Simulation summary

Calculations on Ta5Pd2 [I4/mmm] (+0.8% biaxial strain in the (001) plane) with DFT (PBEsol) yield a volume per atom of 17 A^3/atom.

Calculations on Y<sub>3</sub>NiAl<sub>5</sub> [P-62m] with DFT (r2SCAN) yield a D<sub>calc</sub> of 4.240 g/cm3, a nearest-neighbor distance averaged over all atoms of 2.736 Å, a unit-cell parameter a of 6.956 Å, a unit-cell parameter c of 4.302 Å and a mean distance between the Y site and its first-shell neighbors of 2.804 Å.

Calculations on Pb<sub>3</sub>S<sub>2</sub>Se [Immm] with N12-SX yield a calculated direct band gap of 1.004 eV.

Calculations on SrMgInAl<sub>2</sub> [Imm2] with hybrid DFT (HSE06) yield a density of states within about 0.2 eV of the Fermi energy of 0.223 states/eV per atom.

Calculations on TiNi<sub>3</sub>Pt [Cm] with SevenNet-l3i5 (machine-learned potential) yield an arithmetic mean of the Voigt and Reuss shear moduli of 57.90 GPa, a Young's modulus (Voigt–Reuss–Hill average) of 157.6 GPa, a highest Γ-point phonon frequency of the simulation cell of 227.5 cm^-1, a formation energy referenced to the I4/m phases of TiNi<sub>4</sub> and TiPt<sub>4</sub> of -9.846 meV per atom, a Poisson's ratio from the Hill-averaged bulk and shear moduli of 0.361 and an aggregate compressional wave velocity V<sub>P</sub> of 4.906 km s⁻¹.

With DFT (r2SCAN), we obtain for AgInGeTe<sub>4</sub> [I-4] a volume per atom of 35 A^3/atom.

With r2SCAN+SOC, we obtain for LaSc<sub>5</sub>O<sub>9</sub> [Cm] (uniaxially strained by -0.8% along [010]) a calculated VBM–CBM gap of 3.6 eV.

Calculations on BeZn<sub>2</sub>Te<sub>3</sub> [P3m1] with PET-MAD-S 1.6 (machine-learned potential) yield a volume per atom of 27 A^3/atom.

With r2SCAN+D3(BJ)-ATM, we obtain for In<sub>6</sub>GaPAs<sub>6</sub> [R3m] a volume per atom of 27 A^3/atom.

Calculations on CaThF6 [Fm-3m] with PET-MAD-S 1.6 (machine-learned potential) (remark: without LO-TO splitting) yield a maximum zone-center phonon frequency (no LO-TO splitting) of 583 cm^-1.

Calculations on HfTiOS [P6<sub>3</sub>mc] with DFT (PBEsol) yield a K<sub>0</sub> of 189 GPa.

With HISS, we obtain for Ba<sub>2</sub>CoO<sub>3</sub> [Immm] (remark: doubtful) a volume per atom of 17 A^3/atom.